Simulation summary

Within r²SCAN, AgGaO2 [Pna21] is found to have a Kurtz–Perry effective second-harmonic generation coefficient d$_{KP}$ of 47.6 pm/V, a largest second-harmonic generation d coefficient for all-parallel polarisations of 116 pm/V and a Miller's rule coefficient Δ of 0.887 pm/V.
hexagonal ZnTe [No. 186] was studied in r²SCAN, where its Kurtz–Perry effective second-harmonic generation coefficient d$_{KP}$ equals 27.6 pm/V, its largest second-harmonic generation d coefficient for all-parallel polarisations equals 59.9 pm/V and its Miller's rule coefficient Δ equals 0.094 pm/V.
orthorhombic CaZn$_3$O$_4$ [No. 38] was studied in r²SCAN, where its Kurtz–Perry effective second-harmonic generation coefficient d$_{KP}$ equals 3.63 pm/V, its largest second-harmonic generation d coefficient for all-parallel polarisations equals 5.90 pm/V and its Miller's rule coefficient Δ equals 0.114 pm/V.
Within r²SCAN, trigonal ordered Mg$_{0.5}$Cd$_{0.5}$Te [No. 156] is found to have a Kurtz–Perry effective second-harmonic generation coefficient d$_{KP}$ of 17.3 pm/V, a largest second-harmonic generation d coefficient for all-parallel polarisations of 27.0 pm/V and a Miller's rule coefficient Δ of 0.137 pm/V.
trigonal ordered Mg$_{0.8}$Cd$_{0.2}$Te [No. 156] was studied in r²SCAN, where its Kurtz–Perry effective second-harmonic generation coefficient d$_{KP}$ equals 9.04 pm/V, its largest second-harmonic generation d coefficient for all-parallel polarisations equals 14.6 pm/V and its Miller's rule coefficient Δ equals 0.109 pm/V.
Li2CaSiO4 [I-42m] was studied in r²SCAN, where its Kurtz–Perry effective second-harmonic generation coefficient d$_{KP}$ equals 0.37 pm/V, its largest second-harmonic generation d coefficient for all-parallel polarisations equals 0.51 pm/V and its Miller's rule coefficient Δ equals 0.054 pm/V.
Within r²SCAN, tetragonal Tl$_2$HgSnSe$_4$ [No. 121] is found to have a Kurtz–Perry effective second-harmonic generation coefficient d$_{KP}$ of 17.4 pm/V, a largest second-harmonic generation d coefficient for all-parallel polarisations of 23.7 pm/V and a Miller's rule coefficient Δ of 0.031 pm/V.
Within r²SCAN, orthorhombic SrAu$_2$GeSe$_4$ [No. 23] is found to have a Kurtz–Perry effective second-harmonic generation coefficient d$_{KP}$ of 24.2 pm/V, a largest second-harmonic generation d coefficient for all-parallel polarisations of 33.1 pm/V and a Miller's rule coefficient Δ of 0.088 pm/V.
Within r²SCAN, orthorhombic NbO$_2$F [No. 46] is found to have a Kurtz–Perry effective second-harmonic generation coefficient d$_{KP}$ of 17.5 pm/V, a largest second-harmonic generation d coefficient for all-parallel polarisations of 35.3 pm/V and a Miller's rule coefficient Δ of 0.518 pm/V.
tetragonal Pb$_4$Zr$_3$TiO$_{12}$ [No. 107] was studied in r²SCAN, where its Kurtz–Perry effective second-harmonic generation coefficient d$_{KP}$ equals 8.45 pm/V, its largest second-harmonic generation d coefficient for all-parallel polarisations equals 9.98 pm/V and its Miller's rule coefficient Δ equals 0.083 pm/V.
monoclinic Ag$_4$HgGe$_2$S$_7$ [No. 9] was studied in r²SCAN, where its Kurtz–Perry effective second-harmonic generation coefficient d$_{KP}$ equals 32.2 pm/V, its largest second-harmonic generation d coefficient for all-parallel polarisations equals 57.3 pm/V and its Miller's rule coefficient Δ equals 0.136 pm/V.
Within r²SCAN, orthorhombic BaSrMgAsP [No. 36] is found to have a Kurtz–Perry effective second-harmonic generation coefficient d$_{KP}$ of 8.86 pm/V, a largest second-harmonic generation d coefficient for all-parallel polarisations of 20.5 pm/V and a Miller's rule coefficient Δ of 0.032 pm/V.